Computed values

- PtSbS (P213): DFT (PBEsol) mean density of states in a window of roughly ±0.4 eV centred on EF 0.420 states/eV per atom
- CoFe₅MnPt (Amm2, no. 38): BEEF-vdW mean density of states in a window of roughly ±0.4 eV centred on EF 0.739 states/eV per atom, DOS spin polarization near EF -19.71 %, maximum spin magnetic moment on a single atom 3.225 μB
- AlC₂Zr₃ MAX phase: v2-sregTM mean density of states in a window of roughly ±0.4 eV centred on EF 0.294 states/eV per atom
- InNi₆Sn (P-6m2, no. 187), neutral indium-on-nickel antisite defect (InNi) (site 1 of 2), 24-atom host supercell: AM05 mean density of states in a window of roughly ±0.4 eV centred on EF 0.757 states/eV per atom
- PtRh₃ (I4/mmm, no. 139), neutral oxygen interstitial defect (Oᵢ), 32-atom host supercell: DFT (PBEsol) mean density of states in a window of roughly ±0.4 eV centred on EF 1.400 states/eV per atom
- S₅TeTi₃ (P3m1, no. 156), antimony replacing tellurium (SbTe), 1 out of 4: vdW-DF-cx mean density of states in a window of roughly ±0.4 eV centred on EF 0.406 states/eV per atom
- Ga₂In₅Sb₇ (F222, no. 22), cadmium replacing indium (CdIn) (site 2 of 3), x_Cd = 10%: DFT-LDA (remark: doubtful: the cells may differ in a second way, such as a distortion that only some of them made, so their differences needn't come from the stated change) mean density of states in a window of roughly ±0.4 eV centred on EF 0.438 states/eV per atom
- CuAl2Se4 (I-42m), S substituting for Se, 1 in 20: N12 mean density of states in a window of roughly ±0.4 eV centred on EF 0.503 states/eV per atom
- TaRuB (Pmma), Nb substituting for Ta (11-fold site), 1 in 12: DFT-LDA (remark: doubtful: the cells may differ in a second way, such as a distortion that only some of them made, so their differences needn't come from the stated change) mean density of states in a window of roughly ±0.4 eV centred on EF 0.490 states/eV per atom
- Au₃In₂Sn (P2₁/m, no. 11): DFT (r2SCAN) mean density of states in a window of roughly ±0.4 eV centred on EF 0.305 states/eV per atom
- S₃Zr₂ (P-31c, no. 163), titanium replacing zirconium (TiZr) (site 2 of 3), 1 out of 16: DFT (r2SCAN) mean density of states in a window of roughly ±0.4 eV centred on EF 0.442 states/eV per atom
- discandium carbide (P-3m1, no. 164): r2SCAN+SOC mean density of states in a window of roughly ±0.4 eV centred on EF 0.741 states/eV per atom
- Co₂CuNbTi (Pmc2₁, no. 26): DFT-LDA mean density of states in a window of roughly ±0.4 eV centred on EF 0.861 states/eV per atom
- CoGa₃Ni₂ (P4/mmm, no. 123): DFT (PBEsol) mean density of states in a window of roughly ±0.4 eV centred on EF 0.537 states/eV per atom
- ditantalum silicide (I4/mcm, no. 140), molybdenum replacing tantalum (MoTa), 1 out of 16: DFT (PBEsol) mean density of states in a window of roughly ±0.4 eV centred on EF 0.616 states/eV per atom
- Ge₆Mo₉W (C2, no. 5), lead replacing molybdenum (PbMo) (6-fold site), 1 out of 18: DFT (r2SCAN) mean density of states in a window of roughly ±0.4 eV centred on EF 0.709 states/eV per atom
- OsSi (Pm-3m): DFT (r2SCAN) mean density of states in a window of roughly ±0.4 eV centred on EF 0.127 states/eV per atom
- Au₂Nb (P6/mmm, no. 191), antimony replacing niobium (SbNb), x_Sb = 11.1%: DFT (r2SCAN) mean density of states in a window of roughly ±0.4 eV centred on EF 0.461 states/eV per atom
- Au8Ga2Sb (C2/m): HISS mean density of states in a window of roughly ±0.4 eV centred on EF 0.233 states/eV per atom
- IrSi₇Y₄ (Cmcm, no. 63), dopants far apart: DFT (PBEsol) (remark: doubtful) mean density of states in a window of roughly ±0.4 eV centred on EF 0.342 states/eV per atom
- Ba5InSi2 (I4/mcm), neutral In vacancy, 32-atom cell: MS1 mean density of states in a window of roughly ±0.4 eV centred on EF 0.697 states/eV per atom
- body-centered cubic niobium, substitutional barium dopant (BaNb), x_Ba = 12.5%: DFT (r2SCAN) mean density of states in a window of roughly ±0.4 eV centred on EF 1.181 states/eV per atom
- Ag₅Zr (P4/mmm, no. 123): hybrid DFT (HSE06) mean density of states in a window of roughly ±0.4 eV centred on EF 0.441 states/eV per atom
- Co₃NiRu₂ (Pm, no. 6), neutral boron interstitial defect (Bᵢ), 36-atom host supercell: DFT (r2SCAN) mean density of states in a window of roughly ±0.4 eV centred on EF 0.978 states/eV per atom, DOS spin polarization near EF -26.67 %, total spin moment ms of the cell 39.02 μB, maximum spin magnetic moment on a single atom 2.017 μB